Simulation summary

## Ba4CaSe5 [R-3m]
DD-RSH-CAM results
computed smallest valence-to-conduction band gap at the same k-point: 3.420 eV

## InGaAlP3 [C2221]
DFT-PBEsol results
atomic volume: 21.8 Å³ per atom

## Ga2BAs3 [P3m1]
PET-OMAD-S (machine-learned potential) results
E_form: -0.04 eV/atom

## GaCr4 [I4/m]
MGGAC results
DOS near EF (about ±0.4 eV): 0.629 states/eV per atom

## HfSc2SrO6 [R3]
DFT-PBEsol results
electron effective mass: 1.39 m_e

## Cu2AgNi [I-4m2]
vdW-DF results
DOS near EF (about ±0.2 eV): 0.516 states/eV per atom
⟨vF⟩: 5.162 10⁵ m/s

## InBaSi2Ge [Imm2]
hybrid DFT (HSE06) results
DOS near EF (about ±0.2 eV): 0.290 states/eV per atom

## AgYTe2 [P-42_1m]
DFT-PBEsol results
computed smallest valence-to-conduction band gap at the same k-point: 0.844 eV

## RhPtNi2Ge2 [P4mm]
PET-OMat-S (machine-learned potential) results
lowest optical phonon frequency at Γ (imaginary shown as negative): 88.23 1/cm

## Pd2W [I4/mmm]
RPA@r2SCAN results
E_form: 0.07 eV/atom

## WTaHf2Si2 [P-4m2]
DFT-PBEsol results
atomic volume: 16.9 Å³ per atom

## PbSnS2 [R-3m]
DFT (LDA) results
atomic volume: 24.1 Å³ per atom

## Ni5Al [Cmmm]
DFT-PBEsol results
E_form: -0.29 eV/atom

## indium monoselenide [Pnnm]
DFT-PBEsol results
polycrystalline shear modulus in the Voigt-Reuss-Hill approximation: 19.15 GPa
polycrystalline Young's modulus (Hill): 48.16 GPa
Poisson's ratio (Voigt–Reuss–Hill average): 0.258
polycrystalline longitudinal sound velocity: 3.049 km/s
transverse sound velocity vt of the polycrystalline aggregate: 1.743 km/s

## ordered Sr0.5Ca0.5Br [R-3m]
vdW-DF3-opt2 results
lowest optical phonon frequency at Γ (imaginary shown as negative): 32.70 1/cm

## V6C3N [R3]
hybrid DFT (HSE06) results
DOS near EF (about ±0.2 eV): 0.485 states/eV per atom